First-principles data

MnCoGa (I4mm), (103)-oriented surface / r²SCAN / surface energy 1.76 J/m2
Ti2BN (Cmcm), (111)-oriented surface / r²SCAN / surface energy 2.13 J/m2